{"formula": "Ge(110), with one H on each top Ge atom", "case": "etch step (*Ge)(*GeH)2Ge• + SF4(g) → (*Ge)(*GeH)2GeF + SF3(g) (the dangling bond taking F from SF4), 1.36 nm² cell", "xc": "r2SCAN+rVV10", "change in the cell's outward dipole (at the transition state, from the surface before the step) [e Å]": -0.35, "Hirshfeld charge of the reacting Ge atom (at the transition state) [e]": 0.10, "Hirshfeld charge of the reacting S atom (at the transition state) [e]": 0.41, "Hirshfeld charge of the reacting F atom (at the transition state) [e]": -0.17}
{"formula": "hydrogen-passivated Si(100)-2×1 surface with one H bonded to each dimer Si atom", "case": "reaction Si-H* + Cu(hfac)(vtms) → Si-Cu(vtms)* + Hhfac (ligand exchange on a hydrogen-ended surface; vtms = vinyltrimethylsilane), 1.18 nm² cell", "xc": "r2SCAN+rVV10", "remark": "crowded by its periodic images", "change in the cell's outward dipole (at the transition state, from the surface before the step) [e Å]": 0.23, "Hirshfeld charge of the reacting Si atom (at the transition state) [e]": -0.03, "Hirshfeld charge of the reacting H atom (at the transition state) [e]": 0.02, "Hirshfeld charge of the reacting Cu atom (at the transition state) [e]": 0.30}
{"formula": "otherwise clean Si(001)-(2×1) surface whose top layer is Ge", "case": "reaction SnH2* → SnH* + H* (decomposition of an adsorbed fragment; the group's H moves to a surface Ge atom that is two bonds from its site) bridging the two atoms of one dimer (Ge and Ge), 2.36 nm² cell", "xc": "r2SCAN+rVV10", "change in the cell's outward dipole (at the transition state, from the surface before the step) [e Å]": -0.04, "Hirshfeld charge of the reacting Ge atom (at the transition state) [e]": 0.10, "Hirshfeld charge of the reacting Sn atom (at the transition state) [e]": 0.27, "Hirshfeld charge of the reacting H atom (at the transition state) [e]": -0.09, "change in the cell's outward dipole (with the products adsorbed, from the surface before the step) [e Å]": -0.09}
{"formula": "(101)-oriented α-cristobalite SiO₂ with 4.9 single surface silanol groups per square nanometer", "case": "etch step (*NH)2(*O)SiF + HF(g) + H2O(g) → (*NH)2SiF2 + *OH + H2O(g) (HF breaking the Si-O back bond, with H2O as the proton's relay; NH in place of two of the site's O neighbours), 1.63 nm² cell", "xc": "r2SCAN+rVV10", "change in the cell's outward dipole (after the step, with any gaseous product gone, from the surface before the step) [e Å]": 0.00}